First-principles data

a Ge dangling bond (backed by three Ge) near the interface of GeO2 on Ge(001), 0.8 Å into the Ge from interface 1 / HISS (remark: one site in one model; one charge is only metastable; the same calculation in HSE06 failed its lab check on Si and SiC) / thermodynamic transition level ε(+1/0) relative to the Ge valence band maximum -0.30 eV
Ge dangling bond (backed by two Ge and one O) with P in place of the Ge near the interface of Al2O3 on Ge(001), 0.8 Å below the upper Al2O3/Ge(001) interface (interface 1), in the Ge / TASK (remark: one site in one model; a metastable level in HSE06; the same calculation in HSE06 missed its lab check) / thermodynamic transition level ε(0/-1) relative to the Ge valence band maximum 0.73 eV / thermodynamic transition level ε(-1/-2) relative to the Ge valence band maximum 0.12 eV
Ge DB with Ge_2O backbonding near the SiO2/Ge(001) interface, 0.6 Å from interface 1 on the Ge side / DFT-HSE06 (remark: one site in one model; this method failed its lab check on Si and SiC) / thermodynamic transition level ε(+1/-1) relative to the Ge valence band maximum 0.08 eV